Computed values

Formula & Case & Method & Remark & Total energy minus the combined energy of 0.25 SrTiO3 and 0.75 BaTiO3, each in the perovskite structure [meV per formula unit] \\
\hline
perovskite SrTiO3 with 3 Ba for Sr in 4 formula units & lowest arrangement found, stress-free & HSE06 on r2SCAN+rVV10 geometries & not checked against measurements; a lower form of the perovskite cell exists & 22.1 \\